Simulation summary

Calculations on gaseous [CoBr2]2 with PBE0-D3(BJ) (remark: a ground state's spin is unsure) yield an energy of the septet relative to the singlet of 3.6 kJ/mol.
With r2SCAN-D4//PBE0-D3(BJ), we obtain for gaseous [CoCl2]2 (remark: a ground state's spin is unsure) an energy of the septet relative to the singlet of 4.8 kJ/mol.